Formula, Theory, Remark, E_segr vs the same defect in bulk NiSi (<0 = bound) [eV]
diffusion of the pair of substitutional Cu and a vacancy on Ni sites along the (110) twin boundary in MnP-type NiSi, RPBE, not checked against measurements, -0.61